First-principles data

Q: What does r²SCAN give for trigonal HgSeTe2Zn2 in P3m1 (remark: doubtful: the gap is so narrow that the bands may be crossed or inverted)?
A: The calculated VBM–CBM gap is 0.13 eV.